With r2SCAN meta-GGA, we obtain for Cr1 Fe1 Ge1 (P4/nmm) a theoretical energy gap of 0.00 eV.
Calculations on diboron trisulfide (P1) (start: HSE06) with GW (G0W0@HSE06) yield a theoretical energy gap of 5.57 eV. When B2S3 (phase not stated) is measured, the band gap is 3.7 eV.